Calculations on CoH(PF$_{2}$)(PF$_{3}$)$_{2}$* dissociation into CoH(PF$_{3}$)$_{2}$* and PF$_{2}$* on the Al/Co-terminated CoAl(110) surface with optB88-vdW//rev-vdW-DF2 (remark: this method puts whole depositions too far uphill; the program warned about an electronic state) yield an energy change of the surface reaction, each species adsorbed on its own of 0.08 eV.

With r²SCAN, we obtain for Zn_Ta in a-Ta$_{50}$Si$_{20}$N$_{30}$ (averaged over sites) (remark: not checked against measurements; a learned potential made the glass; only 2 sites gave a value; sites were chosen for an easy hop of the host's atom) an energy barrier for hopping into an adjacent Ta vacancy of 0.61 eV and a Q − Q$_{self}$ for the vacancy hop, with Ta as the self-diffusing atom (barrier difference less binding) of -1.56 eV.

Calculations on the ($\mathrm{F_{i}}$ + $\mathrm{As_{Si}}$) complex in low quartz (silica) (charge +1, spin 1/2, about C1 symmetry, nucleus: O with 2 Si at 1.60 to 1.62 Å, 4.06 Å from the atom with the most spin) with HSE yield an isotropic ¹⁷O HFCC of -3.25 MHz, an anisotropic ¹⁷O hyperfine coupling constant b (A∥ = a + 2b) of -3.56 MHz, a C$_{Q}$(¹⁷O) of -5.24 MHz, a η$_{EFG}$ of 0.22, a spin density integrated over the atom's Voronoi cell of 0.018 electrons and a s contribution to the site's PAW-sphere spin magnetisation of 0.001 electrons.

With ωB97X-D3(BJ), we obtain for gaseous Te(OMe)2⁺ (doublet, cation of: dimethoxotellurium) a net atomic charge of tellurium in the Hirshfeld scheme of 0.88 e, a Hirshfeld fragment charge of each methoxido ligand of 0.06 e, a Hirshfeld spin population on the Te atom of 0.70, a min Hirshfeld ρ$_{spin}$(OMe) over individual ligands of 0.14 and a highest Hirshfeld spin density on a single methoxy group of 0.16.

With rev-vdW-DF2, we obtain for IrO(MeCp) adsorbed on Ir(211) a nearest-neighbor distance from adsorbate Ir to surface Ir of 2.56 Å, a shortest C-Ir distance (adsorbate C, surface Ir) of 2.19 Å, a shortest O-Ir distance (adsorbate O, surface Ir) of 2.04 Å, a largest C-C bond length inside the adsorbate of 1.50 Å, an Ir-C bond length of the adsorbed species of 2.12 Å and an Ir-O bond length of the adsorbed species of 1.89 Å.

With harmonic transition-state theory on optB88-vdW//rev-vdW-DF2, we obtain for the surface reaction Ti(NH$_{2}$)F$_{4}$* + H* ⟶ Ti(NH$_{2}$)F$_{3}$* + HF* on the N/Ti-terminated TiN(100) slab (remark: the same calculation in rev-vdW-DF2 missed its lab check on barriers; a reactant or product has no intact minimum) a log10(k$_{f}$/s⁻¹) at 200 °C, per site at unit coverages of -6.0, a log10(k$_{f}$/s⁻¹) at 300 °C, per site at unit coverages of -2.7 and a log10(k$_{f}$/s⁻¹) at 400 °C, per site at unit coverages of -0.3.

Calculations on one impact of a neutral 50 eV Ar atom on adsorbate-free buckled-dimer Si(100)-p(2×2) surface (incident along the normal, aimed at a point 0.1 Å from the middle of the widest gap between the top atoms, on a line that passes 2.00 Å from Si 1.4 Å below the top and 0.10 Å from Si 2.7 Å below the top, slab at 0 K, depths below the host's highest atom, negative above it) with r2SCAN molecular dynamics (remark: one trajectory, not a mean) yield a projectile kinetic energy E$_{k}$ at time 26.6 fs of 13.54 eV, a projectile kinetic energy E$_{k}$ at time 29.8 fs of 3.51 eV, a projectile kinetic energy E$_{k}$ at time 177.4 fs of 0.19 eV, a projectile kinetic energy E$_{k}$ at time 345.4 fs of 0.06 eV, a projectile kinetic energy E$_{k}$ at time 495.4 fs of 0.88 eV and a projectile kinetic energy E$_{k}$ at time 609.4 fs of 1.24 eV.

With ωB97M-V/SMD//B3LYP-D4, we obtain for the TS2 structure for aqueous-phase Si–O scission of Si(OH)F$_{2}$-OSiH$_{3}$ (a molecular model of SiO$_{2}$) by the HF$_{2}$⁻ anion (6 further explicit waters, etchant at 1 mol/L, associative path; at this point: Si-F forms and H transfer) a Wiberg index of the scissile Si–O bond to the leaving group of 0.64, a partial charge on the central Si from IAO population analysis of 1.97 e, a q$_{IAO}$(leaving O) of -1.04 e and a WBI(Si–F, forming) of 0.12.

With HSE, we obtain for the point defect $\mathrm{Cu_{Zr}}$ in monoclinic zirconia (P2$_{1}$/c) (energetically preferred configuration in each charge state) (remark: the supercell may bias an open shell's anisotropy; not checked against measurements) a lowest principal elastic dipole moment at charge -2 and E$_{F}$ = E$_{v}$ (positive sign: defect expands the lattice) of -3.1 eV, an intermediate principal component of the defect elastic dipole in charge state -2, Fermi energy at the valence-band maximum, positive for a defect that expands the host of 3.6 eV and a P$_{max}$(q = -2, E$_{F}$ = E$_{VBM}$), largest eigenvalue of the elastic dipole tensor (positive = expansion) of 7.5 eV.

Calculations on CrB-type ScSi (Cmcm) with optB88-vdW//rev-vdW-DF2 (remark: not checked against measurements) yield a harmonic ΔG of formation at 200 °C of -0.800 eV atom⁻¹, a harmonic ΔG of formation at 300 °C of -0.797 eV atom⁻¹ and a harmonic ΔG of formation at 400 °C of -0.793 eV atom⁻¹.

With ωB97X-D3(BJ), we obtain for gaseous OsBr2⁻ (quartet, anion of: osmium dibromide) a zero-point vibrational energy of 0.037 eV.

Calculations on an O atom (bonded to 1 Ga and 2 Zn; 3.97 Å from the defect) at an O vacancy holding one H (charge +1; as H on metal; the missing O was bonded to 2 Ga and 1 Zn; nearest metals Zn at 1.9 Å, Ga at 2.1 Å, Ga at 2.2 Å, Ga at 3.2 Å and Zn at 3.2 Å) in amorphous Ga-Zn oxide (Ga:Zn = 1:1) with LAK on r2SCAN geometries (remark: such values missed their lab check; a learned potential made the glass) yield a ¹⁷O QCC (C_Q) of 4.70 MHz.

Calculations on a C atom (in C3H9AlN; bonded to 3 H and N; one of 3 alike) of reacted AlH3(NMe3) (split into C3H11AlN (on O and Ru) and H (on Ru)) on (2×2)-O_hcp/Ru(0001) at θ_O = 0.25 (surface coverage 0.99 nm⁻²) with r2SCAN on r2SCAN+rVV10 geometries (remark: other products may be lower) yield a ground-state QTAIM charge of C of 0.25 e and a range of initial-state C 1s core-level shifts among like atoms (max − min) of 0.18 eV.

With DFT-LDA, we obtain for wurtzite GaN with 4.17% Li and 8.33% Ti on the cation sublattice (no applied stress, one SQS realization with cell contents Ga$_{42}$Ti$_{4}$Li$_{2}$N$_{48}$) (remark: not checked against measurements) an open-circuit LA velocity along c, v$_{L}$^D of 7.84 km s⁻¹.

With rev-vdW-DF2, we obtain for solid Zn(C8H16NS2)2 (C8H16NS2 has SMILES CCCN(C(=S)[S-])C(C)CC) (ordered model of a disordered molecular solid, P21/c symmetry, primitive-cell Z = 4) (remark: this method missed its lab check on differences between like compounds; melting and decomposition are ignored; this method overstates metal-organics' vapor pressures, on average over tenfold; this functional's sublimation energies depend on the pseudopotentials) a log10 vapour pressure (Pa) at 25 °C of -10.0, a log10 vapour pressure (Pa) at 175 °C of 0.2, a log10 vapour pressure (Pa) at 225 °C of 2.2, a log10 vapour pressure (Pa) at 275 °C of 3.8 and an equilibrium sublimation temperature at p = 1 Torr of 496 K.

Calculations on the point defect $\mathrm{Sn_{Te}}$ in ZnTe (zinc telluride) with r2SCAN+rVV10 with HSE06 band edges (remark: such peaks were too low in GaN) yield a peak emission energy E$_{em}$ for electron capture at charge 0 (if radiative) of 1.12 eV.

With r2SCAN with HSE06 band edges, we obtain for the point defect $\mathrm{P_{Hf}}$ in baddeleyite-type hafnium oxide (remark: such peaks were too low in GaN; this method missed its lab check on levels) a peak emission energy E$_{em}$ for electron capture at charge 0 (if radiative) of 1.58 eV.

With HSE06 on r2SCAN+rVV10 geometries, we obtain for polar orthorhombic (Pca21) Hf0.5Zr0.5O2 with Ce on 6.25% of the cation sites (clamped to the polar phase's (001) plane at 0% biaxial strain, in its own lowest orientation, one quasi-random Hf15Zr15Ce2O64 cell) (remark: not checked against measurements) a theoretical energy band gap (counting any defect levels) of 3.99 eV.

With r2SCAN-D4//ωB97X-D3(BJ), we obtain for the gas-phase ion-pair formation e⁻ + ZnCl(Me-amd) → Zn(Me-amd)⁺ + Cl⁻ + e⁻ (Me-amd: N,N'-dimethylacetamidinato) (remark: not checked against measurements) a 0 K thermochemical threshold energy of 7.71 eV.

Calculations on H loss from AlH(N(CH$_{3}$)$_{3}$)* to form Al(N(CH$_{3}$)$_{3}$)* + H* on IrAl(110) (Al/Ir-terminated) with harmonic transition-state theory on optB88-vdW//rev-vdW-DF2 (remark: the same calculation in rev-vdW-DF2 missed its lab check on barriers) yield a log10(k$_{rev}$/s⁻¹) at 300 °C, per site at unit coverages of 9.4.

Calculations on an O vacancy (charge 0; 1.7 Å into the amorphous ZrO2 from the interface; nearest its centre are Al at 1.6 Å, Zr at 2.2 Å and Zr at 2.2 Å) in a stack of a-ZrO$_{2}$-coated a-Al$_{2}$O$_{3}$ with PBEsol on HSE06 geometries (remark: atoms' shifts narrowly missed their lab check; one small model of the interface) yield a defect-induced initial-state O 1s binding-energy shift averaged over 2 atoms 3.0 Å from the defect center of 0.06 eV, a defect-induced initial-state ΔE$_{B}$(O 1s) for one atom at a distance of 3.1 Å from the defect center of -0.05 eV, a defect-induced initial-state ΔE$_{B}$(O 1s) for one atom at a distance of 3.2 Å from the defect center of -0.01 eV, a defect-induced initial-state ΔE$_{B}$(O 1s) for one atom at a distance of 3.3 Å from the defect center of -0.52 eV, a defect-induced initial-state O 1s binding-energy shift averaged over 2 atoms 3.5 Å from the defect center of 0.05 eV and a defect-induced initial-state ΔE$_{B}$(Al 2p) for one atom at a distance of 3.6 Å from the defect center of -0.01 eV.

With RPBE, we obtain for Cl substituting for Si at the coincidence interface of tetragonal MoSi2(110) with Ti(0001) (A = 0.71 nm² per solute, coincidence lattice of 4:9 surface meshes, azimuthal rotation 0.1°, Ti strained by 2.8% and 2.5%) (remark: the same calculation in r2SCAN missed its lab check; an idealized interface, with no sites tried inside the Ti; a lower structure may exist; a lower, rearranged form isn't counted; the conductor would break within itself first) a ΔW$_{sep}$ per solute atom (Rice-Wang), solute on the Ti fracture surface, negative for embrittlement of -4.36 eV.

Calculations on V_O near the SiO$_{2}$/4H-SiC(1$\bar{1}$00) interface (2.6 Å into the amorphous SiO2 from interface 2, at a site bonded to 2 Si, Fermi level at the VBM of 4H-SiC, against O2 molecules) with HSE (remark: one site in one model; not checked against measurements) yield a formation energy of the +2 charge state of 5.01 eV, a formation energy of the +1 charge state of 5.51 eV and a formation energy of the 0 charge state of 5.31 eV.

Calculations on the transition state in the aqueous cleavage of the Ga-N bond of Ga(OH)2(H2O)-NHGa(OH)2(H2O) (a cluster model of GaN) by water (helped by NH3) (3 further explicit waters, etchant at 1 mol/L, hydrolysis; at this point: Ga-N breaks) with ωB97M-V/SMD//B3LYP-D4 yield a Wiberg index of the scissile Ga–N bond to the leaving group of 0.14, a partial charge on the central Ga from IAO population analysis of 1.30 e and a q$_{IAO}$(leaving N) of -0.98 e.